Calculated properties

r²SCAN gives diffusion of the pair of substitutional Ge and a vacancy on Si sites along the Σ13 (510)[001] symmetric tilt grain boundary in diamond-cubic Si (in the 0 charge state) (remark: not checked against measurements) a segregation energy from the same defect in bulk Si (negative if bound) of -1.54 eV.